Simulation summary

Hg₃Rb₂Se₄ in Cm / r²SCAN+rVV10 / density 6.74 g/cc / signed distance to the hull of all other phases (positive above) 28 meV/atom / cohesive energy Ec 2.32 eV atom⁻¹
Ca₂NPSr in Cc / DFT (r2SCAN) / density 3.14 g/cc / cohesive energy Ec 3.98 eV atom⁻¹
Ti4MoSb in Cmmm / DFT (r2SCAN) / density 6.62 g/cc / cohesive energy Ec 4.71 eV atom⁻¹ / electronic density of states at the Fermi level N(EF) 0.875 per eV per atom
In₈La₂Rh in P4/mmm / DFT (r2SCAN) / density 7.78 g/cc / signed distance to the hull of all other phases (positive above) -2 meV/atom / cohesive energy Ec 3.54 eV atom⁻¹ / electronic density of states at the Fermi level N(EF) 0.39 per eV per atom
Au₉Y in P4/m, no spin / DFT (r2SCAN) / density 16.76 g/cc / cohesive energy Ec 3.78 eV atom⁻¹ / electronic density of states at the Fermi level N(EF) 0.298 per eV per atom
AgBa₂Te₄Tl in I4̄2m / DFT (r2SCAN) / density 6.70 g/cc / signed distance to the hull of all other phases (positive above) 83 meV/atom / cohesive energy Ec 3.35 eV atom⁻¹
TiSnTe in P4/nmm / DFT-PBEsol / density 7.51 g/cc / electronic density of states at the Fermi level N(EF) 0.38 per eV per atom
alpha-O₂Pt in P3̄m1 / r²SCAN+D4 / density 10.84 g/cc; vs experimental value: density = 10.2 g/cm³
As₂BeCa₂ in Ibam / DFT (r2SCAN) / density 3.64 g/cc / signed distance to the hull of all other phases (positive above) -54 meV/atom / cohesive energy Ec 3.87 eV atom⁻¹
NiAs-type PtBi in P63/mmc / r²SCAN+rVV10 / density 14.79 g/cc / signed distance to the hull of all other phases (positive above) -55 meV/atom / cohesive energy Ec 4.60 eV atom⁻¹ / electronic density of states at the Fermi level N(EF) 0.44 per eV per atom
I₂In₂MgTe₃ in P3m1 / r²SCAN+rVV10 / density 5.31 g/cc / signed distance to the hull of all other phases (positive above) 26 meV/atom / cohesive energy Ec 2.88 eV atom⁻¹
BaLaO₉RbTi₃ in Pmn2₁ / DFT (r2SCAN) / density 5.73 g/cc / signed distance to the hull of all other phases (positive above) 20 meV/atom / cohesive energy Ec 6.41 eV atom⁻¹
Ga₄LiPt₂ in R3̄m / DFT (r2SCAN) / density 10.31 g/cc / signed distance to the hull of all other phases (positive above) -13 meV/atom / cohesive energy Ec 4.13 eV atom⁻¹ / electronic density of states at the Fermi level N(EF) 0.32 per eV per atom
B₆S₁₂SnSr₂ in Cc / DFT (r2SCAN) / density 2.63 g/cc / signed distance to the hull of all other phases (positive above) 14 meV/atom / cohesive energy Ec 4.67 eV atom⁻¹
BiLiO₂ in P2/c / DFT (r2SCAN) / density 7.03 g/cc / signed distance to the hull of all other phases (positive above) -23 meV/atom / cohesive energy Ec 3.99 eV atom⁻¹
Fe₂IrMnSi₂ in P3̄m1 / DFT-PBE / density 9.72 g/cc / signed distance to the hull of all other phases (positive above) 13 meV/atom / cohesive energy Ec 5.47 eV atom⁻¹ / electronic density of states at the Fermi level N(EF) 0.34 per eV per atom